First-principles data

formula  case  theory  remark  quadrupole interaction constant C_Q of the ⁷¹Ga nucleus [MHz]  asymmetry parameter of the nuclear quadrupole interaction
amorphous In-Ga-Zn oxide (In:Ga:Zn = 3:2:1)  Ga atom (neighbours O at 1.85, 1.89, 1.97 and 2.18 Å; H at 1.67 Å; nearest metal In at 3.05 Å; 1.67 Å from the defect) at an O vacancy holding one H (charge +1; as H on metal; the missing O was bonded to 1 In, 1 Ga and 1 Zn; nearest metals Ga at 1.7 Å, In at 2.0 Å, Zn at 3.2 Å, Ga at 3.2 Å and In at 3.7 Å)  LAK on r2SCAN geometries  such values missed their lab check; a learned potential made the glass; includes a lasting rearrangement of the glass  13.0  0.76